Relaxed structures from a DFT study of the gas-phase abstraction Zn(C2H5)2 + O → Zn(CH3CH)(C2H5) + OH

They can include metastable forms and fragments. Learned potentials proposed many of the starting structures.

The products' complex (4 C, 10 H, 1 O and 1 Zn atoms, triplet), relaxed in ωB97X-D3(BJ):
16
pbc="F F F"
Zn 0.041 0.932 -0.063
C -1.399 -0.708 1.204
H -1.682 0.102 1.886
H -0.643 -1.416 1.561
C -2.34 -1.101 0.116
H -2.789 -0.215 -0.359
H -1.848 -1.715 -0.655
H -3.171 -1.711 0.526
C 1.694 -0.026 -0.11
H 1.771 -0.999 0.398
H -1.196 2.895 -0.616
C 2.964 0.404 -0.784
H 3.286 -0.336 -1.543
H 3.8 0.472 -0.061
H 2.885 1.379 -1.289
O -1.371 2.043 -0.209

The reactants' complex (4 C, 10 H, 1 O and 1 Zn atoms, triplet), relaxed in ωB97X-D3(BJ):
16
pbc="F F F"
Zn -0.191 -0.773 -1.141
C -1.934 -0.638 -0.276
H -2.584 -1.424 -0.7
H -2.389 0.321 -0.582
C -1.907 -0.745 1.254
H -1.491 -1.709 1.592
H -1.291 0.048 1.711
H -2.916 -0.658 1.692
C 1.22 0.753 0.273
H 1.321 -0.034 1.031
H 0.441 1.501 0.463
C 2.377 1.071 -0.609
H 2.768 0.166 -1.108
H 3.214 1.49 -0.014
H 2.118 1.808 -1.383
O 1.244 -1.178 -2.202
